Simulation summary

Compound & Space group & Case & Functional & Remark & Result \\
\hline
BiN9 & P-1 & neutral Bi vacancy, 40-atom cell & DD-PBE0 & - & theoretical maximum bandgap in the neighbourhood of the Fermi energy 2.197 eV; theoretical E$_{LUMO}$ − E$_{HOMO}$ 1.183 eV; M$_{tot}$ per cell 3 μB; largest atomic spin magnetic moment 0.241 μB \\
Ca2PdH4 & I4/mmm & neutral Pd vacancy, 35-atom cell & HSEsol & - & theoretical maximum bandgap in the neighbourhood of the Fermi energy 1.397 eV; theoretical E$_{LUMO}$ − E$_{HOMO}$ 1.397 eV \\
Cs$_{2}$MgCdBi$_{2}$ & P$\bar{4}$m2 & - & DFT (r2SCAN) & - & theoretical maximum bandgap in the neighbourhood of the Fermi energy 0.239 eV; theoretical E$_{LUMO}$ − E$_{HOMO}$ 0.239 eV \\
HgCdSTe & R3m & neutral vacant Te site, calculated in a cell of 28 atoms & DFT (r2SCAN) & - & theoretical maximum bandgap in the neighbourhood of the Fermi energy 1.174 eV; theoretical E$_{LUMO}$ − E$_{HOMO}$ 1.174 eV \\
Na$_{2}$AgPO$_{4}$ & I$\bar{4}$2m & neutral vacant P site, calculated in a cell of 32 atoms & DD-r2SCANH & doubtful & theoretical maximum bandgap in the neighbourhood of the Fermi energy 2.990 eV \\
WMo$_{2}$VTe$_{8}$ & P3m1 & neutral vacant Te site (site 2 of 8), calculated in a cell of 36 atoms & HSEsol & - & theoretical maximum bandgap in the neighbourhood of the Fermi energy 0.385 eV; theoretical E$_{LUMO}$ − E$_{HOMO}$ 0.385 eV; M$_{tot}$ per cell 5 μB; largest atomic spin magnetic moment 1.435 μB \\
Al$_{3}$PAsSb & P3m1 & Se at the As position (site 1 of 2), 1 out of 8 & DFT (r2SCAN) & - & theoretical maximum bandgap in the neighbourhood of the Fermi energy 0.417 eV; theoretical E$_{LUMO}$ − E$_{HOMO}$ 0.000 eV \\
CaTe3O8 & C2/c & Se substituting for O (site 2 of 4), 1 in 16 & hybrid DFT (HSE06) & doubtful: two programs disagree under PBEsol & theoretical maximum bandgap in the neighbourhood of the Fermi energy 2.747 eV; theoretical E$_{LUMO}$ − E$_{HOMO}$ 2.747 eV \\
AgAuS$_{2}$ & P2$_{1}$/c & Se at the S position (3-fold site), with 12.5% selenium & GW (G₀W₀@r2SCAN) & doubtful: the k-points may have missed a band edge, or a crossing of bands & theoretical maximum bandgap in the neighbourhood of the Fermi energy 1.221 eV; theoretical E$_{LUMO}$ − E$_{HOMO}$ 1.221 eV \\
Rb$_{2}$AsH & Cmcm & Sr at the Rb position, 1 out of 16 & DFT (r2SCAN) & doubtful: the moment doesn't fit the electron count, so bands are partly filled on this k-mesh & theoretical maximum bandgap in the neighbourhood of the Fermi energy 0.952 eV; theoretical E$_{LUMO}$ − E$_{HOMO}$ 0.000 eV \\
HfSn$_{3}$O$_{8}$ & Immm & neutral H interstitial defect, calculated in a cell of 24 atoms & DFT-PBEsol & - & theoretical maximum bandgap in the neighbourhood of the Fermi energy 1.760 eV; theoretical E$_{LUMO}$ − E$_{HOMO}$ 0.000 eV \\
Cs2TaOCl5 & I4mm & neutral Ar interstitial, 36-atom cell & hybrid DFT (HSE06) & - & theoretical maximum bandgap in the neighbourhood of the Fermi energy 4.119 eV; theoretical E$_{LUMO}$ − E$_{HOMO}$ 4.119 eV \\